1. InAlN2 (Cm), neutral vacant In site (site 2 of 3), simulation box of 32 atoms: LDA total magnetic moment per cell 3 μ_B, maximum spin magnetic moment on a single atom 0.791 μ_B
2. TaAgS2 (P63/mmc), neutral vacant Ta site, simulation box of 32 atoms: mBEEF (remark: doubtful: the moment doesn't fit the electron count, so bands are partly filled on this k-mesh) total magnetic moment per cell 0.752 μ_B, maximum spin magnetic moment on a single atom 0.112 μ_B
3. As2Se3 (diarsenic triselenide) (C2/m), Ru atom occupying an As lattice site (6-fold site), sublattice concentration 1/12: r²SCAN (remark: doubtful: the moment doesn't fit the electron count, so bands are partly filled on this k-mesh) total magnetic moment per cell 0.749 μ_B, maximum spin magnetic moment on a single atom 0.398 μ_B
4. Ba3Ti2MnO9 (P-3m1), neutral vacant Ba site (site 2 of 2), simulation box of 30 atoms: EV93 total magnetic moment per cell 4.001 μ_B, maximum spin magnetic moment on a single atom 2.524 μ_B
5. chalcopyrite silver selenogallate, Zr atom occupying an Ag lattice site, sublattice concentration 1/8: PBEsol (remark: doubtful: the moment doesn't fit the electron count, so bands are partly filled on this k-mesh) total magnetic moment per cell 1.679 μ_B, maximum spin magnetic moment on a single atom 0.632 μ_B
6. orthorhombic barium silicide, F atom occupying a Si lattice site (site 1 of 3), 3.12% F doping: HLE17 total magnetic moment per cell 1.003 μ_B
7. wurtzite indium mononitride (P63mc), Ag atom occupying an In lattice site, sublattice concentration 1/18: PBEsol total magnetic moment per cell 2 μ_B, maximum spin magnetic moment on a single atom 0.377 μ_B
8. CaBi2SnO6 (R3), N atom occupying an O lattice site (4-fold site), sublattice concentration 1/18: r2SCAN+D3(BJ)-ATM total magnetic moment per cell 1 μ_B, maximum spin magnetic moment on a single atom 0.605 μ_B
9. Zn2SiF8 (C2/m), S substituting for F (2-fold site), 1 in 24: PBEsol total magnetic moment per cell 1 μ_B, maximum spin magnetic moment on a single atom 0.577 μ_B
10. 2H-gallium monoarsenide, Te atom occupying a Ga lattice site, sublattice concentration 1/18: PBEsol (remark: doubtful) total magnetic moment per cell 0.250 μ_B, maximum spin magnetic moment on a single atom 0.051 μ_B
11. Ra2ScSbO6 (Fm-3m), Mg substituting for Sc, 1 in 4: r2SCAN+rVV10 (remark: doubtful) total magnetic moment per cell 0.330 μ_B, maximum spin magnetic moment on a single atom 0.031 μ_B
12. Ba2BiSbO6 (R-3), Zn substituting for Bi, 1 in 4: TM (remark: doubtful) total magnetic moment per cell 0.408 μ_B, maximum spin magnetic moment on a single atom 0.025 μ_B
13. RaCa2Sb2 (P-3m1), Sn atom occupying a Sb lattice site, sublattice concentration 1/12: PBEsol+SOC (remark: doubtful: the moment doesn't fit the electron count, so bands are partly filled on this k-mesh) total magnetic moment per cell 0.650 μ_B, maximum spin magnetic moment on a single atom 0.128 μ_B, max. abs. orbital moment on a single atom 0.037 μ_B
14. černýite (copper cadmium tin sulphide), Er atom occupying a Sn lattice site, sublattice concentration 1/4: r²SCAN (remark: doubtful) total magnetic moment per cell 3.126 μ_B, maximum spin magnetic moment on a single atom 2.942 μ_B
15. K3NaFe2O8 (P-3m1), Co substituting for Fe, 1 in 6: PBEsol total magnetic moment per cell 11 μ_B, maximum spin magnetic moment on a single atom 1.223 μ_B
16. Sc2CdSnO6 (R3), Ti substituting for Sc (site 2 of 2), 1 in 8: mBEEF total magnetic moment per cell 0.926 μ_B, maximum spin magnetic moment on a single atom 0.859 μ_B